{"formula": "KCoMnF7", "sg": "Imma, orthorhombic", "xc": "r2SCAN+U", "lead of parallel spins over the best other order [meV per magnetic atom]": 5}
{"formula": "ZrCo2Be2", "sg": "I4/mmm, tetragonal", "xc": "r²SCAN", "lead of parallel spins over the best other order [meV per magnetic atom]": -14}
{"formula": "Ag3F8", "sg": "P-1, triclinic", "xc": "r²SCAN", "lead of parallel spins over the best other order [meV per magnetic atom]": 2}
{"formula": "Sr2Ca2Mn3O9", "sg": "Imm2, orthorhombic", "xc": "r²SCAN", "lead of parallel spins over the best other order [meV per magnetic atom]": -151.1}
{"formula": "Mn5Fe2S8", "sg": "C2", "xc": "r2SCAN+rVV10", "lead of parallel spins over the best other order [meV per magnetic atom]": -368}
{"formula": "KBaFe2O6", "sg": "P4/mmm, tetragonal", "xc": "r²SCAN", "lead of parallel spins over the best other order [meV per magnetic atom]": 77}
{"formula": "MnCrAsO6", "sg": "P-421m, tetragonal", "xc": "r2SCAN+U", "lead of parallel spins over the best other order [meV per magnetic atom]": -25}
{"formula": "FrFeSn2O6", "sg": "P-1", "xc": "r2SCAN+U", "lead of parallel spins over the best other order [meV per magnetic atom]": -6}
{"formula": "Mn2ZrW2I14", "sg": "C2, monoclinic", "xc": "r2SCAN+U+rVV10", "lead of parallel spins over the best other order [meV per magnetic atom]": -96}
{"formula": "Li4FeO5", "sg": "P-1, triclinic", "xc": "r2SCAN+U", "lead of parallel spins over the best other order [meV per magnetic atom]": -23}
{"formula": "Tl4CuO2I2", "sg": "Ibam, orthorhombic", "xc": "r²SCAN", "lead of parallel spins over the best other order [meV per magnetic atom]": -15.2}
{"formula": "FeScO2(OH)2", "sg": "Cc", "xc": "r2SCAN+U", "lead of parallel spins over the best other order [meV per magnetic atom]": -89.8}
{"formula": "LiNi8", "sg": "I4/mmm, tetragonal", "xc": "r²SCAN", "lead of parallel spins over the best other order [meV per magnetic atom]": 60}
{"formula": "TlOs2O4(PO4)", "sg": "C2", "xc": "r²SCAN", "lead of parallel spins over the best other order [meV per magnetic atom]": -129}
{"formula": "Ac2Ti2As2O3", "sg": "I4/mmm", "xc": "r²SCAN", "remark": "the magnetic order is undecided", "lead of parallel spins over the best other order [meV per magnetic atom]": 0.0}
{"formula": "La2TiVO6", "sg": "R-3, rhombohedral", "xc": "r²SCAN", "lead of parallel spins over the best other order [meV per magnetic atom]": -41}